{"formula": "indium gallium zinc oxide", "sg": "R3m", "case": "Pt replacing In, ordered structure, charge state +1, phonon-carrier scattering neglected, defect concentration 1×10²⁰ cm⁻³, directionally averaged", "xc": "PBEsol (partly with r2SCAN force constants) + T-matrix and Boltzmann transport", "remark": "the same calculation in r2SCAN missed its lab check on dopants that give free carriers; the real, disordered material conducts heat much less well", "lattice thermal conductivity at room temperature with defect scattering from the mass difference only [W/(m·K)]": 21.0}
{"formula": "wurtzite zinc oxide", "sg": "P63mc", "case": "averaged over crystallographic directions", "xc": "r2SCAN + Boltzmann transport (3- and 4-phonon and isotope scattering)", "remark": "not checked against measurements", "lattice thermal conductivity at room temperature with a boundary scattering length of 20 nm [W/(m·K)]": 11.0, "lattice thermal conductivity at room temperature with a boundary scattering length of 100 nm [W/(m·K)]": 22.2, "lattice thermal conductivity at room temperature with a boundary scattering length of 1000 nm [W/(m·K)]": 36.7}
{"formula": "β-gallium oxide", "case": "Pt replacing Ga, Ga_oct site, q = +1, 1×10²⁰ defects cm⁻³, without phonon-electron scattering, cell with b < c < a", "xc": "r2SCAN + T-matrix and Boltzmann transport", "remark": "this method missed its lab check on dopants that give free carriers; the defect's scattering is probably a little low", "a-axis phonon thermal conductivity at room temperature [W/(m·K)]": 12.8, "lattice contribution to the thermal conductivity along [010] at room temperature [W/(m·K)]": 20.4, "κ_lat normal to the ab plane at room temperature [W/(m·K)]": 16.5}
{"formula": "wurtzite AlN", "sg": "P63mc", "case": "As on Al's site, charge -2, As relaxed off the site, no free-carrier scattering, 1e20 defects/cm³, averaged over directions", "xc": "PBEsol (partly with r2SCAN force constants) + T-matrix and Boltzmann transport", "remark": "the same calculation in r2SCAN missed its lab check on dopants that give free carriers; the defect's scattering is probably a little low; from a small supercell, whose images affect the defect strongly", "LTC at room temperature with the defect modelled solely by changes in interatomic force constants [W/(m·K)]": 97.6}
{"formula": "cassiterite (tin dioxide)", "case": "C replacing O, 1E20 defects/cm3 of charge +4, C shifted off its lattice site (interstitial-like, adjacent vacancy), no phonon scattering by carriers, direction-averaged", "xc": "HSE06 (partly with r2SCAN force constants) + T-matrix and Boltzmann transport", "remark": "the same calculation in r2SCAN missed its lab check on dopants that give free carriers; the defect's scattering is probably a little low; rough, as a distortion around the defect is nearly unstable", "lattice thermal conductivity at room temperature with a boundary scattering length of 20 nm [W/(m·K)]": 7.59, "lattice thermal conductivity at room temperature with a boundary scattering length of 100 nm [W/(m·K)]": 10.6, "lattice thermal conductivity at room temperature with a boundary scattering length of 1000 nm [W/(m·K)]": 14.0}
{"formula": "diamond cubic Si", "sg": "Fd-3m", "case": "Pt on Si's site, neutral", "xc": "r2SCAN + T-matrix and Boltzmann transport", "remark": "this method missed its lab check; rough, as its electronic state depends on the k-points; rough, as an atom is too loosely held to be harmonic", "lattice thermal conductivity κ_L (300 K, 1e17 defects/cm³) [W/(m·K)]": 157, "lattice thermal conductivity κ_L (300 K, 1e18 defects/cm³) [W/(m·K)]": 134, "300 K lattice thermal conductivity at a defect density of 1E19 cm-3 [W/(m·K)]": 82.1, "300 K lattice thermal conductivity at a defect density of 1E20 cm-3 [W/(m·K)]": 27.8, "k_L (300 K, defect conc. 1e21 cm⁻³) [W/(m·K)]": 4.90}
{"formula": "rock-salt magnesium oxide", "case": "Ce replacing Mg, defect charge +2, concentration 1e20 cm⁻³, carrier-phonon scattering not included", "xc": "PBEsol (partly with r2SCAN force constants) + T-matrix and Boltzmann transport", "remark": "the same calculation in r2SCAN missed its lab check on dopants that give free carriers", "lattice thermal conductivity at room temperature with defect scattering from the mass difference only [W/(m·K)]": 43.3}
{"formula": "wurtzite gallium nitride", "sg": "P63mc", "case": "Mn replacing Ga, defect conc. 1E20/cm³, zero charge, 4 unpaired e⁻, directional avg.", "xc": "r2SCAN + T-matrix and Boltzmann transport", "remark": "this method missed its lab check; leaves out scattering by the defect's spin or reorientation", "lattice thermal conductivity at room temperature with defect scattering from the mass difference only [W/(m·K)]": 220, "LTC at room temperature with the defect modelled solely by changes in interatomic force constants [W/(m·K)]": 123}
{"formula": "zinc-blende silicon carbide", "case": "As replacing C, charge state +1, free-carrier scattering neglected", "xc": "HSE06 (partly with r2SCAN force constants) + T-matrix and Boltzmann transport", "remark": "the same calculation in r2SCAN missed its lab check on dopants that give free carriers; the defect's scattering is probably a little low; may not be converged in the phonon mesh; rough, as it's largely extrapolated to long waves", "k_L (300 K, defect conc. 1e21 cm⁻³) [W/(m·K)]": 88.5}
{"formula": "c-boron arsenide", "case": "interstitial H, charge state -1, free-carrier scattering neglected", "xc": "HSE06 (partly with r2SCAN force constants) + T-matrix and Boltzmann transport", "remark": "the same calculation in r2SCAN missed its lab check on dopants that give free carriers; from a small supercell, whose images affect the defect strongly", "lattice thermal conductivity κ_L (300 K, 1e17 defects/cm³) [W/(m·K)]": 1600, "lattice thermal conductivity κ_L (300 K, 1e18 defects/cm³) [W/(m·K)]": 1420, "300 K lattice thermal conductivity at a defect density of 1E19 cm-3 [W/(m·K)]": 725, "300 K lattice thermal conductivity at a defect density of 1E20 cm-3 [W/(m·K)]": 205, "k_L (300 K, defect conc. 1e21 cm⁻³) [W/(m·K)]": 75.1}
{"formula": "bixbyite In2O3", "sg": "Ia-3", "case": "vacancy on In's site, C2-symmetric In site, charge -3, no free-carrier scattering", "xc": "HSE06 (partly with r2SCAN force constants) + T-matrix and Boltzmann transport", "remark": "the same calculation in r2SCAN missed its lab check on dopants that give free carriers; the defect's scattering is probably a little low; the change in the bonds probably reaches beyond the atoms calculated; rough, as it's largely extrapolated to long waves; a lower structure may have been missed; this charge state may not be the stable one", "k_L (300 K, defect conc. 1e21 cm⁻³) [W/(m·K)]": 5.12}
{"formula": "α-alumina", "case": "Cu replacing Al, 1E20 defects/cm3 of charge -2, Cu relaxes away from the ideal site, phonon scattering by carriers not included", "xc": "PBEsol (partly with r2SCAN force constants) + T-matrix and Boltzmann transport", "remark": "the same calculation in r2SCAN missed its lab check on dopants that give free carriers; the defect's scattering is probably a little low; may not be converged in the phonon mesh", "lattice thermal conductivity perpendicular to the c axis at room temperature [W/(m·K)]": 26.1, "phonon thermal conductivity parallel to the c-axis at room temperature [W/(m·K)]": 26.5}
{"formula": "zinc-blende AlAs", "sg": "F-43m", "case": "Cl on As's site, charge +2, no free-carrier scattering, 1e20 defects/cm³", "xc": "PBEsol (partly with r2SCAN force constants) + T-matrix and Boltzmann transport", "remark": "the same calculation in r2SCAN missed its lab check on dopants that give free carriers; the defect's scattering is probably a little low; rough, as an atom is too loosely held to be harmonic", "lattice thermal conductivity at room temperature with a boundary scattering length of 20 nm [W/(m·K)]": 5.86, "lattice thermal conductivity at room temperature with a boundary scattering length of 100 nm [W/(m·K)]": 10.9, "lattice thermal conductivity at room temperature with a boundary scattering length of 1000 nm [W/(m·K)]": 14.9}
{"formula": "C", "sg": "Fd-3m", "case": "interstitial Zn, charge +2, no free-carrier scattering, 1e20 defects/cm³", "xc": "PBEsol (partly with r2SCAN force constants) + T-matrix and Boltzmann transport", "remark": "the same calculation in r2SCAN missed its lab check on dopants that give free carriers; may not be converged in the phonon mesh; from a small supercell, whose images affect the defect strongly", "lattice thermal conductivity κ_L at room temperature with the defect modeled as a massless force-constant perturbation [W/(m·K)]": 393}
{"formula": "zinc-blende GeSi", "sg": "F-43m", "case": "Al replacing Si, ordered model, q = -1, n_def = 1×10²⁰ cm⁻³, without phonon-carrier scattering", "xc": "PBEsol (partly with r2SCAN force constants) + T-matrix and Boltzmann transport", "remark": "the same calculation in r2SCAN missed its lab check on dopants that give free carriers; the change in the bonds probably reaches beyond the atoms calculated; the real, disordered material conducts heat much less well", "lattice thermal conductivity at room temperature with defect scattering from the mass difference only [W/(m·K)]": 109, "LTC at room temperature with the defect modelled solely by changes in interatomic force constants [W/(m·K)]": 81.1}
{"formula": "diamond-cubic germanium", "sg": "Fd-3m", "case": "substitutional P dopant, defect charge +1, concentration 1e20 cm⁻³, carrier-phonon scattering not included", "xc": "HSE06 (partly with r2SCAN force constants) + T-matrix and Boltzmann transport", "remark": "the same calculation in r2SCAN missed its lab check on dopants that give free carriers", "lattice thermal conductivity at room temperature with a boundary scattering length of 20 nm [W/(m·K)]": 8.08, "lattice thermal conductivity at room temperature with a boundary scattering length of 100 nm [W/(m·K)]": 17.6, "lattice thermal conductivity at room temperature with a boundary scattering length of 1000 nm [W/(m·K)]": 33.2}
{"formula": "wurtzite indium nitride", "case": "F replacing N, direction-averaged, q = +2, n_def = 1e20 cm⁻³, carrier-phonon scattering not included", "xc": "r2SCAN + T-matrix and Boltzmann transport", "remark": "this method missed its lab check on dopants that give free carriers", "lattice thermal conductivity at room temperature with defect scattering from the mass difference only [W/(m·K)]": 117}
{"formula": "zinc-blende gallium arsenide", "case": "H replacing As, 1E20 defects/cm3 of charge +2, H relaxes away from the ideal site, phonon scattering by carriers not included", "xc": "HSE06 (partly with r2SCAN force constants) + T-matrix and Boltzmann transport", "remark": "the same calculation in r2SCAN missed its lab check on dopants that give free carriers; rough, as an atom is too loosely held to be harmonic", "lattice thermal conductivity at room temperature with defect scattering from the mass difference only [W/(m·K)]": 37.5}
{"formula": "wurtzite beryllium oxide", "case": "Zn replacing Be, defect charge q = 0, orientation-averaged", "xc": "PBEsol (partly with r2SCAN force constants) + T-matrix and Boltzmann transport", "remark": "the same calculation in r2SCAN missed its lab check", "lattice thermal conductivity κ_L (300 K, 1e17 defects/cm³) [W/(m·K)]": 370, "lattice thermal conductivity κ_L (300 K, 1e18 defects/cm³) [W/(m·K)]": 364, "300 K lattice thermal conductivity at a defect density of 1E19 cm-3 [W/(m·K)]": 321, "300 K lattice thermal conductivity at a defect density of 1E20 cm-3 [W/(m·K)]": 179, "k_L (300 K, defect conc. 1e21 cm⁻³) [W/(m·K)]": 51.0}
{"formula": "zinc-blende GaP", "sg": "F-43m", "case": "N on P's site, neutral", "xc": "HSE06 (partly with r2SCAN force constants) + T-matrix and Boltzmann transport", "remark": "the same calculation in r2SCAN missed its lab check", "lattice thermal conductivity κ_L (300 K, 1e17 defects/cm³) [W/(m·K)]": 114, "lattice thermal conductivity κ_L (300 K, 1e18 defects/cm³) [W/(m·K)]": 113, "300 K lattice thermal conductivity at a defect density of 1E19 cm-3 [W/(m·K)]": 109, "300 K lattice thermal conductivity at a defect density of 1E20 cm-3 [W/(m·K)]": 84.7, "k_L (300 K, defect conc. 1e21 cm⁻³) [W/(m·K)]": 41.7}
{"formula": "zinc-blende boron nitride", "case": "interstitial F, defect charge +1, concentration 1e20 cm⁻³, carrier-phonon scattering not included", "xc": "r2SCAN + T-matrix and Boltzmann transport", "remark": "this method missed its lab check on dopants that give free carriers; the defect's scattering is probably a little low", "lattice thermal conductivity κ_L at room temperature with the defect modeled as a massless force-constant perturbation [W/(m·K)]": 476}
{"formula": "zinc-blende boron phosphide", "sg": "F-43m", "case": "Mo replacing B, defect conc. 1E20/cm3, q = +1, 2 unpaired e⁻, excl. free-carrier scattering", "xc": "HSE06 (partly with r2SCAN force constants) + T-matrix and Boltzmann transport", "remark": "the same calculation in r2SCAN missed its lab check on dopants that give free carriers; leaves out scattering by the defect's spin or reorientation; from a small supercell, whose images affect the defect strongly", "lattice thermal conductivity at room temperature with defect scattering from the mass difference only [W/(m·K)]": 162, "LTC at room temperature with the defect modelled solely by changes in interatomic force constants [W/(m·K)]": 183}
{"formula": "cubic aluminum phosphide", "case": "Zn replacing Al, defect charge -1, concentration 1e20 cm⁻³, carrier-phonon scattering not included", "xc": "r2SCAN + T-matrix and Boltzmann transport", "remark": "this method missed its lab check on dopants that give free carriers; the defect's scattering is probably a little low", "LTC at room temperature with the defect modelled solely by changes in interatomic force constants [W/(m·K)]": 89.5}
{"formula": "monoclinic hafnium oxide", "sg": "P21/c", "case": "B replacing Hf, 1E20 defects/cm3 of charge -1, B shifted off its lattice site (interstitial-like, adjacent vacancy), no phonon scattering by carriers, direction-averaged", "xc": "PBEsol (partly with r2SCAN force constants) + T-matrix and Boltzmann transport", "remark": "the same calculation in r2SCAN missed its lab check on dopants that give free carriers; the host's anharmonic force constants fit less well than usual", "lattice thermal conductivity at room temperature with defect scattering from the mass difference only [W/(m·K)]": 12.2}
{"formula": "zinc-blende indium phosphide", "case": "Ti replacing In, defect charge +1, concentration 1e20 cm⁻³, carrier-phonon scattering not included", "xc": "HSE06 (partly with r2SCAN force constants) + T-matrix and Boltzmann transport", "remark": "the same calculation in r2SCAN missed its lab check on dopants that give free carriers", "lattice thermal conductivity at room temperature with defect scattering from the mass difference only [W/(m·K)]": 43.8}
{"formula": "zinc-blende indium arsenide", "sg": "F-43m", "case": "C replacing In, defect charge +1, concentration 1e20 cm⁻³, carrier-phonon scattering not included", "xc": "r2SCAN + T-matrix and Boltzmann transport", "remark": "this method missed its lab check on dopants that give free carriers; the defect's scattering is probably a little low; the host's gap nearly or wholly closes in this functional", "LTC at room temperature with the defect modelled solely by changes in interatomic force constants [W/(m·K)]": 15.8}